DFT results

rutile TiO<sub>2</sub>, Al substitutional on Ti paired with the H interstitial, charge 0, atom: O with 1 H at 0.98 Å, 1 Al at 1.95 Å and 2 Ti at 2.15 to 2.16 Å, 1.0 Å from the defect by r2SCAN ΔSCF (remark: such values missed their lab check) => O 1s core-level binding energy shift from the defect-free crystal 1.84 eV, O 1s BE shift due to initial-state effects, relative to the perfect lattice 0.67 eV, ΔE<sub>B</sub>(O 1s) due to final-state effects (vs. the pristine host) 1.17 eV
alpha-Ga2O3 (R-3c), Se on O's site, in the growth that favours it most, with chemical potentials relative to the elements of 0 eV for Se and -2.28 eV for O by r2SCAN with HSE06 band edges (remark: not checked against measurements) => energy of formation for net charge +2 with the electron chemical potential at the VBM 0.03 eV, energy of formation for net charge +1 with the electron chemical potential at the VBM 2.21 eV, energy of formation for net charge 0 with the electron chemical potential at the VBM 4.08 eV, formation energy ΔE<sub>f</sub> with the Fermi level at the center of the bandgap 4.08 eV
HfN (Fm-3m), added Al atom, having taken the site of one N, which it pushed off by r2SCAN => partial charge on aluminum from Bader analysis 0.02 e, magnetic moment on the Al atom 0 μ_B, trace of the relaxation volume tensor 24.0 Å3, shortest aluminum-nitrogen distance 1.76 Å
hydroxylated monoclinic HfO<sub>2</sub>(-111) with terminal and bridging OH densities of 2.3 and 2.3 nm⁻² respectively, band of the Hf-O stretch of OH bonded to two Hf (mixed with the bend of OH bonded to two Hf; the higher in wavenumber of 2 such; one mode per cell) at the reacting site before the step O-H* + O-HfCl3* → (O)2HfCl2* + HCl (earlier: HfCl4 binds at O-H and loses Cl as HCl), 1.3 nm² cell by PBEsol => mean bond length ⟨r⟩ of the stretching bonds 2.046 Å
amorphous In-Ga-Zn-O (In:Ga:Zn = 1:2:1), Zn atom (bonded to 4 O; 3.66 Å from the defect) at interstitial H (charge +1; as a hydroxyl; nearest metals Ga at 2.5 Å, Zn at 2.5 Å, Zn at 2.6 Å, In at 2.8 Å and Ga at 3.0 Å) by r2SCAN (remark: such values missed their lab check; a learned potential made the glass) => ⁶⁷Zn quadrupole coupling constant (C_Q) 11.8 MHz, EFG asymmetry parameter η 0.56
α-cristobalite SiO2(101) with 4.9 single silanols per nm², band of the symmetric C-H stretch of CH2 bonded to two C (2 modes per cell) at the reacting site after the step O-H* + SiMe3(NC4H8) → O-SiMe2(NC4H8)* + CH4, 1.6 nm² cell by PBEsol (remark: not checked against measurements; the product may have lower forms; rough, from few k-points) => IR intensity per cell summed over both in-plane directions 38 km/mol
4H-SiC(11-20) slab with the remaining surface sites capped by H atoms, reaction SiCl3CH3(g) → SiCl2CH3* + Cl* (dissociative adsorption; SiCl2CH3 goes to the C atom and Cl to the Si atom) at two bonded surface atoms (bare Si and bare C), 1.07 nm² cell by r2SCAN+rVV10 => new Si-C bond length in the product 1.98 Å, new Cl-Si bond length in the product 2.08 Å
amorphous ZrF<sub>4</sub> model, reaction Zr* + 4 F* + CH3OH(g) → Zr vacancy + ZrF3(OCH3)(g) + HF(g) at a top Zr atom (originally bonded to 6 F), 1.39 nm² cell by rev-vdW-DF2//r2SCAN+rVV10 (remark: r2SCAN+rVV10 missed its lab check on which materials etch; one site of one small amorphous model) => energy of the overall reaction per atom removed 2.73 eV